Computed values

At the HSE06 hybrid DFT level, a pair made of a substitutional Si impurity and a substitutional Be impurity in cubic diamond (carbon) (charge -1, spin 1/2, about C3v symmetry, nucleus: C with 4 C at 1.53 to 1.55 Å, 4.95 Å from the atom with the most spin, mean of 3 alike) shows an isotropic HFCC for ¹³C of 18.4 MHz, an anisotropic ¹³C HFC A_aniso (A∥ = A_iso + 2A_aniso) of 1.93 MHz, a Voronoi atomic spin population ρ of 0.016 electrons, an integrated s spin density inside the atomic PAW sphere of 0.003 electrons and a site-projected net spin of p character (PAW sphere) of 0.009 electrons.